ZrNbCN [No. 160], -1% (0001) biaxial strain | PET-OMat-S (machine-learned potential) | strain energy Es 3.291 meV atom⁻¹ | average in-plane stress (σxx + σyy)/2 (tensile > 0) -4.673 GPa
GeSi2 [No. 12], +3% uniaxial deformation along [100], cell otherwise fixed | SevenNet-l3i5 (machine-learned potential) | strain energy Es 7.675 meV atom⁻¹ | applied uniaxial stress (σ > 0 for tension) 3.739 GPa
copper(I) oxide [No. 224], +2.4% (111) biaxial strain | PW91 | strain energy Es 2.376 meV atom⁻¹ | average in-plane stress (σxx + σyy)/2 (tensile > 0) 1.411 GPa
ordered GaSe0.25S0.75 [No. 156], -2.4% (0001) biaxial strain | r2SCAN+D3(BJ) | strain energy Es 12.61 meV atom⁻¹ | average in-plane stress (σxx + σyy)/2 (tensile > 0) -3.802 GPa